First-principles data

a-SiO2 slab with 4.1 surface OH per nm², reaction O-H* + RuCp2 → O-Ru(C5H5)* + CpH (RuCp2 = bis(cyclopentadienyl)ruthenium) at a full inhibitor layer of trimethoxy(propyl)silane (bound by Si(nPr)(OMe)3 + H* → SiC5H13O2* + CH4O; 2.8 per nm²), less one molecule per cell,, 1.45 nm² periodic slab, gas held at 10 Pa by transition-state theory on r²SCAN+rVV10 (remark: not checked against measurements; one patch of a glass that a learned potential made; the slab has a lower form; with estimated vibrations) => log10 of the rate constant of desorption of the gaseous product in s⁻¹ (250 °C) 9.1, log10 of the reaction probability per collision (250 °C) -22.2